Simulation summary

Q: What does optB88-vdW give for ilmenite magnesium metastannate?
A: The hole effective mass (harmonic mean over directions) is 1.881 m₀.

Task: estimate the vdW-DF result for ScPb2TaO6 (Amm2) (remark: doubtful).
Answer: hole effective mass (harmonic mean over directions) 1.652 m₀

Q: What does r2SCAN+rVV10 give for ordered Mg0.5Zn0.5O (P3m1) (+1.6% isotropic strain within the (0001) plane)?
A: The hole effective mass (harmonic mean over directions) is 1.030 m₀, the strain-induced change in total energy is 3.571 meV/atom and the average in-plane stress (σxx + σyy)/2 (tensile > 0) is 2.941 GPa.

Task: estimate the PBE result for CaPbTi2O6 (P4mm) (at 2.5 GPa).
Answer: hole effective mass (harmonic mean over directions) 0.817 m₀

Task: estimate the PBEsol result for CsKCl2 (Cmcm).
Answer: hole effective mass (harmonic mean over directions) 2.214 m₀

Task: estimate the PBE result for ordered In0.25Ga0.25Sc0.5N (R3m).
Answer: hole effective mass (harmonic mean over directions) 0.548 m₀

Q: What does r2SCAN+D4 give for Li2Be2CS (P4mm)?
A: The hole effective mass (harmonic mean over directions) is 0.783 m₀.

Q: What does PBEsol give for Ge3SiO8 (R-3) (+1.6% uniaxial strain along [1-100], other dimensions held)?
A: The hole effective mass (harmonic mean over directions) is 0.793 m₀, the strain-induced change in total energy is 3.216 meV/atom and the uniaxial tensile stress (negative in compression) is 7.965 GPa.

Task: estimate the PBEsol result for SnS2 (Fd-3m) (-0.8% uniaxial strain along [111]).
Answer: hole effective mass (harmonic mean over directions) 0.778 m₀, strain-induced change in total energy 0.410 meV/atom and uniaxial tensile stress (negative in compression) -0.656 GPa

Task: estimate the PBE result for a two-dimensional structure of B2PN.
Answer: hole effective mass (harmonic mean over directions) 0.310 m₀

Task: estimate the PBEsol result for ordered GaAl0.5In0.5O3 (R3).
Answer: hole effective mass (harmonic mean over directions) 1.637 m₀

Task: estimate the LDA result for Cs4TiGeCl12 (R-3m) (remark: doubtful).
Answer: hole effective mass (harmonic mean over directions) 1.893 m₀

Task: estimate the LDA result for YAuS2O8 (Amm2) (remark: doubtful).
Answer: hole effective mass (harmonic mean over directions) 1.246 m₀

Q: What does PBEsol give for ScB2AlN4 (P-42m)?
A: The hole effective mass (harmonic mean over directions) is 1.481 m₀, the G_Hill is 66.45 GPa, the VRH-averaged elastic modulus E is 182.3 GPa, the elastic stiffness constant C11 is 304.0 GPa and the elastic stiffness constant C12 is 205.9 GPa.

Q: What does r2SCAN give for ordered W0.5Mo0.5SSe (P-6m2)?
A: The hole effective mass (harmonic mean over directions) is 0.715 m₀.

Q: What does PBEsol give for Li2TaNbO6 (R3) (+1.5% shear strain between [1-100] and [11-20])?
A: The hole effective mass (harmonic mean over directions) is 2.012 m₀, the strain-induced change in total energy is 0.572 meV/atom and the shear stress component is 1.215 GPa.

Q: What does PBEsol give for SrAl2TiO6 (P4/mmm) (on the lattice of SrAl2ZrO6)?
A: The hole effective mass (harmonic mean over directions) is 0.633 m₀.

Task: estimate the GLLB-SC result for GaAlAs2 (P3m1) (on the lattice of GaAlP2).
Answer: hole effective mass (harmonic mean over directions) 0.252 m₀

Task: estimate the PBE result for ordered K0.5Li0.5NbSe2 (P-3m1).
Answer: hole effective mass (harmonic mean over directions) 0.599 m₀

Q: What does r2SCAN give for a two-dimensional structure of Bi2Te2Se (in-plane strain: +0.75%, biaxial)?
A: The hole effective mass (harmonic mean over directions) is 0.636 m₀, the strain-induced change in total energy is 0.826 meV/atom and the average in-plane stress σ2D (+ tensile, − compressive) is 0.602 N/m.

Task: estimate the PBE result for ordered PbS0.25Se0.25Te0.5 (Pmm2) (+1.6% isotropic strain within the (010) plane).
Answer: hole effective mass (harmonic mean over directions) 0.135 m₀, strain-induced change in total energy 4.822 meV/atom and average in-plane stress (σxx + σyy)/2 (tensile > 0) 1.398 GPa

Task: estimate the PBE result for NaCl-type sodium iodide (under uniaxial strain of -3% in the [111] direction).
Answer: hole effective mass (harmonic mean over directions) 0.745 m₀

Q: What does PBEsol give for GeSiN2O (Cm) (+1% isotropic strain within the (001) plane) (remark: doubtful)?
A: The hole effective mass (harmonic mean over directions) is 2.362 m₀.

Task: estimate the PBE result for Cs2PtC2 (P-3m1) (remark: doubtful).
Answer: hole effective mass (harmonic mean over directions) 0.397 m₀